DFT results

## MnNb₃O₆ (manganese niobium oxide) (Immm)
DFT-r2SCAN results
size of the spin polarisation at Fermi level: 65 %

## Eu-Pt-Sn compound EuPtSn (Pnma)
DFT-r2SCAN results
size of the spin polarisation at Fermi level: 44 %

## Li₂CoGe (lithium cobalt germanide) (F4̄3m)
DFT-r2SCAN results
size of the spin polarisation at Fermi level: 0.0 %

## TaSeS (P6₃mc)
r²SCAN+rVV10 results
remark: the magnetic order is undecided
size of the spin polarisation at Fermi level: 46 %

## α-MnAs (P63/mmc)
DFT-r2SCAN results
size of the spin polarisation at Fermi level: 8 %
lead of parallel spins over the best other order: 71 meV per magnetic atom

## GdIr3B2 (P6/mmm)
DFT-r2SCAN results
size of the spin polarisation at Fermi level: 14 %

## V₂FeSi (vanadium iron silicide) (Ama2)
DFT-r2SCAN results
size of the spin polarisation at Fermi level: 13 %